Simulation summary

When ZnEt2 adsorbed on GaN(0001), with three F for every four top Ga atoms (coverage 0.95 per nm², reacted: split into ZnC2H5 (on F) and C2H5 (on Ga), 1 Zn-C bond opened) is calculated with HSE06-D3//r²SCAN+rVV10 (remark: not checked against measurements; the slab has an unscreened polarization field; other products may be lower), the reactive adsorption energy from the gas (negative if exothermic) is -3.41 eV.